Calculated properties

monoclinic SnMnMgLaO₆ (Pc, monoclinic) was studied in r²SCAN+U and HSE06, where its stiffness coefficient c44 equals 64.5 GPa, its stiffness coefficient c55 equals 77.9 GPa, its stiffness coefficient c66 equals 81.5 GPa, its stiffness coefficient c15 equals -20.3 GPa, its stiffness coefficient c25 equals -10.6 GPa and its stiffness coefficient c35 equals -11.8 GPa.
InNb3O9 (P21) was studied in DFT (r2SCAN), where its stiffness coefficient c11 equals 213 GPa, its stiffness coefficient c12 equals 47.3 GPa, its stiffness coefficient c13 equals 57.8 GPa, its stiffness coefficient c22 equals 197 GPa, its stiffness coefficient c23 equals 21.1 GPa and its stiffness coefficient c33 equals 174 GPa.
monoclinic MoO₃ (Pc, monoclinic) was studied in r²SCAN+rVV10 and r²SCAN, where its stiffness coefficient c11 equals 76.3 GPa, its stiffness coefficient c12 equals 10.6 GPa, its stiffness coefficient c13 equals 52.1 GPa, its stiffness coefficient c22 equals 74.4 GPa, its stiffness coefficient c23 equals 0.3 GPa and its stiffness coefficient c33 equals 109 GPa.
Within r²SCAN+rVV10 and r²SCAN, monoclinic PdP₂S₆ (C2, monoclinic) is found to have a stiffness coefficient c44 of 5.2 GPa, a stiffness coefficient c55 of 7.8 GPa, a stiffness coefficient c66 of 35.9 GPa, a stiffness coefficient c15 of -0.5 GPa, a stiffness coefficient c25 of -0.7 GPa and a stiffness coefficient c35 of 0.2 GPa.